Task: estimate the DFT-r2SCAN result for the Si_Hf-N_O complex in ferroelectric orthorhombic HfO2 (charge -1, at a 4-fold site of O, C1 symmetry, local vibrational mode: the highest of 3) (remark: its lab check passed, but had no case like this; the structure may be metastable in r2SCAN).
Answer: Δω_harm (²⁸Si→³⁰Si at defect Si) -2.1 cm-1, isotopic shift in harmonic frequency on replacing the defect's ¹⁴N with ¹⁵N -8.6 cm-1 and ¹⁶O → ¹⁸O isotope shift of the harmonic frequency for an O atom 1.68 Å from the defect Si atom -21.4 cm-1

Q: What does r2SCAN+rVV10 give for the reaction O-WCl4* + ZnEt2 → O-WEtCl3* + ZnEtCl (ligand swap with a co-reactant; following O-H* + WCl5 → O-WCl4* + HCl; the grafted W is bonded to one O and one OH of the surface) on α-cristobalite SiO2(101) with 4.9 single Si-OH groups per nm² (1.63 nm² slab cell)?
A: The R(W-C) in the transition-state geometry, new bond is 2.57 angstrom, the R(Zn-Cl) in the transition-state geometry, new bond is 3.47 angstrom, the TS bond length of the C–Zn bond that is cleaved is 2.02 angstrom, the TS bond length of the W–Cl bond that is cleaved is 2.36 angstrom and the lower limit of the transition-state imaginary frequency is 137 cm-1.